Computed values

When the band of the antisymmetric Si-O stretch of O bonded to La and two Si (one mode per cell) at the reacting site after the step La-O-H* + Hf(NMe2)4 → La-O-Hf(NMe2)3* + HNMe2 (earlier: LaCp3 binds at O-H and loses Cp as CpH, then H2O replaces the grafted group's Cp with OH, releasing CpH (twice)) on hydroxylated (101) face of α-cristobalite SiO2 with 4.9 OH nm⁻² present as single silanols (slab model with a cell area of 1.6 nm²) is calculated with rev-vdW-DF2 (remark: other bonds also changed, which the equation doesn't show; the product may have lower forms), the average interatomic distance in the bonds that stretch is 1.648 Å.